Calculated properties

| formula | space group | case | method | largest shift of a host atom [Å] |
|---|---|---|---|---|
| tetragonal PbCa6Sr | No. 123 | neutral Ca_{i}, 32-atom supercell | DFT-PBEsol | 0.882 |